Calculated properties

Ta4N3 (space group No. 139), Rh substituting for Ta, B1-derived structure with ordered vacancies, energetically preferred inequivalent site; PBEsol on r2SCAN geometries (remark: not checked against measurements); solution energy (against bulk Rh and bulk Ta): 2.24 eV
TiSi2 (space group Cmcm), C trapped at a vacancy of Si, the lowest of the inequivalent Si sites, C next to 2 Si and 2 Ti, including the vacancy's formation, C taken from CH4 with release of H2, removed Si referred to the pure element; r2SCAN (remark: not checked against measurements); solution energy (without zero-point energy): 3.33 eV; solution energy (with zero-point energy): 2.73 eV
W (space group Pm-3n), interstitial Cr; optB86b-vdW on r2SCAN geometries (remark: not checked against measurements); solution energy (against bulk Cr): 5.45 eV
Ta2AlC (space group P63/mmc), interstitial Si; r2SCAN (remark: not checked against measurements); solution energy (against bulk Si): 2.02 eV